Simulation summary

When sodium aluminum sulfide (NaAlS2) (I-42d) is calculated with r²SCAN+rVV10, the bulk modulus B is 40 GPa.
We ran r2SCAN meta-GGA on Y2SbO2 (I4/mmm) and found that its bulk modulus B is 80 GPa.
When ordered Sr0.5Ca0.5H2 (P21/m) is calculated with r2SCAN meta-GGA, the bulk modulus B is 43 GPa.
When ordered MgTe0.75Se0.25 (Pm-3m) is calculated with r2SCAN meta-GGA, the bulk modulus B is 53 GPa.
When sodium gallium hydride (NaGaH3) (P21/c) is calculated with r2SCAN meta-GGA, the bulk modulus B is 10 GPa.
We ran r²SCAN+rVV10 on calcium mercury arsenide (Ca2HgAs2) (Cmc21) and found that its bulk modulus B is 48 GPa.
When lanthanum titanium nitride (La2TiN3) (Immm) is calculated with r2SCAN meta-GGA, the bulk modulus B is 148 GPa.
We ran r2SCAN meta-GGA on Rb2CaTe2O6 (R-3m) and found that its bulk modulus B is 41 GPa.
We ran r2SCAN meta-GGA on barium iron oxide (BaFe2O4) (Cmc21) and found that its bulk modulus B is 74 GPa.
We ran r²SCAN+rVV10 on CsBrF4 (Immm) and found that its bulk modulus B is 24 GPa.
When rubidium gallium fluoride (Rb3GaF6) (Fm-3m) is calculated with r²SCAN+rVV10, the bulk modulus B is 43 GPa.
When InPS4 (I-4) is calculated with r2SCAN meta-GGA, the bulk modulus B is 22 GPa.
When V3CAs (Cmcm) is calculated with DFT (PBEsol), the bulk modulus B is 209 GPa.
We ran r2SCAN meta-GGA on the Ti-Nb-Mo compound Ti3Nb2Mo (P21/m) and found that its bulk modulus B is 152 GPa.
When orthorhombic Ca3AsN is calculated with r2SCAN meta-GGA, the bulk modulus B is 65 GPa.
When SnMnTeO6 (P321) is calculated with r²SCAN+U, the bulk modulus B is 152 GPa.
We ran r2SCAN meta-GGA on Y2Ni12Ge7 (P-6) and found that its bulk modulus B is 160 GPa.
We ran r2SCAN meta-GGA on copper gallium tin sulfide (CuGaSnS4) (I-4) and found that its bulk modulus B is 45 GPa.
When NdAu3In3 (Pmmn) is calculated with r2SCAN meta-GGA, the bulk modulus B is 84 GPa.
When ordered Ga0.5Al0.5N (Pmc21) is calculated with r2SCAN meta-GGA, the bulk modulus B is 204 GPa.
When scandium vanadium oxide (ScV2O6) (Cm) is calculated with r²SCAN+U, the bulk modulus B is 139 GPa.
When the Fe-Mo-Al compound Fe2MoAl (Fm-3m) is calculated with r2SCAN meta-GGA, the bulk modulus B is 158 GPa.
When the Y-Co-Ga compound Y6Co2Ga (Immm) is calculated with r2SCAN meta-GGA, the bulk modulus B is 53 GPa.
When potassium iron titanium oxide (KFeTi3O8) (Cm) is calculated with r²SCAN+U, the bulk modulus B is 138 GPa.
We ran r2SCAN meta-GGA on RhZn3 (I4/mmm) and found that its bulk modulus B is 150 GPa.
When orthorhombic NiTiSi (Pnma) is calculated with r2SCAN meta-GGA, the bulk modulus B is 187 GPa.
We ran r2SCAN meta-GGA on thorium platinum phosphide (ThPtP) (P-6m2) and found that its bulk modulus B is 156 GPa.
When Zr2Mo2C3 (C2/m) is calculated with r2SCAN meta-GGA, the bulk modulus B is 217 GPa.
When barium mercury sulfide (BaHgS2) (Pmc21) is calculated with r²SCAN+rVV10, the bulk modulus B is 42 GPa.
We ran r2SCAN meta-GGA on rubidium lithium mercury sulfide (RbLiHgS2) (I-4m2) and found that its bulk modulus B is 28 GPa.
When praseodymium manganese cobalt germanide (Pr2Mn3CoGe4) (P-4m2) is calculated with r2SCAN meta-GGA, the bulk modulus B is 91 GPa.
When La2SnSe (I41/amd) is calculated with r²SCAN+rVV10, the bulk modulus B is 59 GPa.